{"formula": "carbon", "sg": "Fd-3m, No. 227", "case": "substitutional bromine impurity (BrC), substitution level 1/54", "xc": "r2SCAN", "a-axis length [Å]": 3.621, "average bond length at the dopant site (4 nearest neighbors) [Å]": 1.945, "relative change in volume per atom [%]": 5.220}
{"formula": "ZnRb2P2Se6", "sg": "P-1, No. 2", "xc": "PBEsol", "a-axis length [Å]": 7.351, "b-axis length [Å]": 7.849, "unit-cell edge length c [Å]": 12.43}
{"formula": "intermetallic VNiGa", "sg": "I4mm, No. 107", "xc": "r2SCAN", "a-axis length [Å]": 2.676, "unit-cell edge length c [Å]": 10.38, "D_calc [g/cm³]": 8.010, "mean NN distance [Å]": 2.507, "separation of the closest pair of atoms [Å]": 2.491}
{"formula": "intermetallic Ca3PdGa3Sn2", "sg": "P-62m, No. 189", "xc": "r2SCAN", "a-axis length [Å]": 7.259, "unit-cell edge length c [Å]": 4.492, "D_calc [g/cm³]": 5.454, "mean NN distance [Å]": 2.857, "average distance from Pd to its 9 nearest neighbors [Å]": 2.826}
{"formula": "manganese monoboride", "sg": "I41/amd, No. 141", "case": "titanium-on-manganese substitution (TiMn), substitution level 1/16", "xc": "r2SCAN", "a-axis length [Å]": 2.968, "unit-cell edge length c [Å]": 15.41, "average bond length at the dopant site (7 nearest neighbors) [Å]": 2.261, "relative change in volume per atom [%]": 0.994}
{"formula": "ZrCo5", "sg": "F-43m", "xc": "r2SCAN", "a-axis length [Å]": 6.716}
{"formula": "L12 uranium trialuminide", "measured": "a = 4.28 Å (L1_2 (AuCu3 type))", "xc": "PBEsol", "a-axis length [Å]": 4.225}
{"formula": "intermetallic CaMg2Ir", "sg": "Cmcm, No. 63", "case": "lead-on-magnesium substitution (PbMg), substitution level 1/16", "xc": "r2SCAN", "a-axis length [Å]": 4.257, "b-axis length [Å]": 10.39, "unit-cell edge length c [Å]": 8.013, "average bond length at the dopant site (12 nearest neighbors) [Å]": 3.164, "relative change in volume per atom [%]": 0.555}